Computed values

DFT (PBEsol) gives AgCuAl2 (#225) a density of electronic states g(E) within roughly 0.2 eV on either side of the Fermi level of 0.386 states/eV per atom, a Fermi velocity averaged over the Fermi surface of 8.960 10⁵ m/s, an orientationally averaged unscreened plasma frequency of 7.603 eV and a product of resistivity and electron mean free path, averaged over directions of 8.469 10⁻¹⁶ Ω m². AM05 gives TaWMo (#156) a density of electronic states g(E) within roughly 0.2 eV on either side of the Fermi level of 0.457 states/eV per atom and a Fermi velocity averaged over the Fermi surface of 7.537 10⁵ m/s. WC gives AuCu3-type ScIn3 (#221) a density of electronic states g(E) within roughly 0.2 eV on either side of the Fermi level of 0.485 states/eV per atom. DFT (PBEsol) predicts that L12 ScGa3 (#221) (with the lattice vectors of ScAl3) has a density of electronic states g(E) within roughly 0.2 eV on either side of the Fermi level of 0.435 states/eV per atom, an orientationally averaged unscreened plasma frequency of 7.006 eV and a product of resistivity and electron mean free path, averaged over directions of 8.769 10⁻¹⁶ Ω m². DFT (PBEsol) predicts that SrBi3 (#221) (remark: doubtful) has a density of electronic states g(E) within roughly 0.2 eV on either side of the Fermi level of 0.483 states/eV per atom and a Fermi velocity averaged over the Fermi surface of 9.202 10⁵ m/s. DFT (LDA) predicts that WC-type TaC (P-6m2) has a density of electronic states g(E) within roughly 0.2 eV on either side of the Fermi level of 0.781 states/eV per atom and a Fermi velocity averaged over the Fermi surface of 3.852 10⁵ m/s. DFT (LDA) gives fluorite-type LuH2 a density of electronic states g(E) within roughly 0.2 eV on either side of the Fermi level of 0.193 states/eV per atom, a Fermi velocity averaged over the Fermi surface of 7.104 10⁵ m/s, an orientationally averaged unscreened plasma frequency of 5.136 eV and a product of resistivity and electron mean free path, averaged over directions of 13.54 10⁻¹⁶ Ω m². DFT (PBEsol) predicts that TaNi2Ga (#225) has a density of electronic states g(E) within roughly 0.2 eV on either side of the Fermi level of 0.545 states/eV per atom, a Fermi velocity averaged over the Fermi surface of 3.641 10⁵ m/s, a G_H of 45.48 GPa, an aggregate Young's modulus Y (VRH) of 127.4 GPa, an elastic stiffness c11 of 233.8 GPa and an elastic stiffness c12 of 204.8 GPa. optB88-vdW gives BAlNP (#25) a density of electronic states g(E) within roughly 0.2 eV on either side of the Fermi level of 0.180 states/eV per atom and a Fermi velocity averaged over the Fermi surface of 7.913 10⁵ m/s. WC predicts that Nb2C (#164) (at a pressure of 3 GPa) has a density of electronic states g(E) within roughly 0.2 eV on either side of the Fermi level of 0.478 states/eV per atom and a Fermi velocity averaged over the Fermi surface of 3.093 10⁵ m/s. LDA (VWN) predicts that TiH2 (#136) has a density of electronic states g(E) within roughly 0.2 eV on either side of the Fermi level of 0.350 states/eV per atom. PW91 gives W (Im-3m) a density of electronic states g(E) within roughly 0.2 eV on either side of the Fermi level of 0.455 states/eV per atom and a Fermi velocity averaged over the Fermi surface of 8.269 10⁵ m/s. DFT (PBEsol) gives Nb2Zr2CN (#99) (with the lattice vectors of Nb2W2CN) a density of electronic states g(E) within roughly 0.2 eV on either side of the Fermi level of 0.716 states/eV per atom, an orientationally averaged unscreened plasma frequency of 5.551 eV, a ħω_p,ab of 6.253 eV, a Drude plasma energy ħω_p along the c axis of 3.775 eV, a product of resistivity and electron mean free path, averaged over directions of 7.535 10⁻¹⁶ Ω m² and a ρλ figure of merit for basal-plane transport of 6.554 10⁻¹⁶ Ω m². DFT (PBE) gives NbMoN2 (Pmm2) a density of electronic states g(E) within roughly 0.2 eV on either side of the Fermi level of 0.390 states/eV per atom and a Fermi velocity averaged over the Fermi surface of 4.599 10⁵ m/s. DFT (PBE) predicts that Ru (at a pressure of 3 GPa) has a density of electronic states g(E) within roughly 0.2 eV on either side of the Fermi level of 0.700 states/eV per atom and a Fermi velocity averaged over the Fermi surface of 7.572 10⁵ m/s. DFT (r2SCAN) gives Heusler NbRu2Al a density of electronic states g(E) within roughly 0.2 eV on either side of the Fermi level of 0.042 states/eV per atom. DFT (PBEsol) predicts that ordered Ta0.5Nb0.5 (#129) has a density of electronic states g(E) within roughly 0.2 eV on either side of the Fermi level of 1.333 states/eV per atom, a Fermi velocity averaged over the Fermi surface of 5.229 10⁵ m/s, a G_H of 51.94 GPa, an aggregate Young's modulus Y (VRH) of 143.2 GPa, an elastic stiffness c11 of 279.1 GPa and an elastic stiffness c12 of 157.3 GPa. DFT (PBEsol) predicts that L12 ScPd3 (#221) has a density of electronic states g(E) within roughly 0.2 eV on either side of the Fermi level of 0.727 states/eV per atom, a Fermi velocity averaged over the Fermi surface of 3.529 10⁵ m/s, a G_H of 71.34 GPa, an aggregate Young's modulus Y (VRH) of 187.6 GPa, an elastic stiffness c11 of 229.2 GPa and an elastic stiffness c12 of 138.6 GPa. DFT (PBE) gives SrSn2Si2 (#164) a density of electronic states g(E) within roughly 0.2 eV on either side of the Fermi level of 0.258 states/eV per atom. DFT (PBE) predicts that LuAuGe (#186) (+4.5% biaxial strain parallel to (0001), zero out-of-plane strain) has a density of electronic states g(E) within roughly 0.2 eV on either side of the Fermi level of 0.155 states/eV per atom. optB88-vdW gives NaTl-type LiZn (Fd-3m) a density of electronic states g(E) within roughly 0.2 eV on either side of the Fermi level of 0.309 states/eV per atom, a Fermi velocity averaged over the Fermi surface of 10.05 10⁵ m/s, an orientationally averaged unscreened plasma frequency of 7.853 eV and a product of resistivity and electron mean free path, averaged over directions of 8.502 10⁻¹⁶ Ω m². DFT (LDA) gives WSi3C4 (P3m1) a density of electronic states g(E) within roughly 0.2 eV on either side of the Fermi level of 0.234 states/eV per atom. DFT (r2SCAN) gives TaRuRhCu (P4mm) (on the lattice of TaRuRhAl) a density of electronic states g(E) within roughly 0.2 eV on either side of the Fermi level of 0.432 states/eV per atom, a Fermi velocity averaged over the Fermi surface of 4.380 10⁵ m/s, an orientationally averaged unscreened plasma frequency of 4.186 eV, a ħω_p,ab of 4.531 eV, a Drude plasma energy ħω_p along the c axis of 3.391 eV and a product of resistivity and electron mean free path, averaged over directions of 15.17 10⁻¹⁶ Ω m². DFT (PBE) predicts that rock-salt TiC (Fm-3m) has a density of electronic states g(E) within roughly 0.2 eV on either side of the Fermi level of 0.151 states/eV per atom, a Fermi velocity averaged over the Fermi surface of 5.642 10⁵ m/s, an orientationally averaged unscreened plasma frequency of 3.567 eV and a product of resistivity and electron mean free path, averaged over directions of 23.66 10⁻¹⁶ Ω m².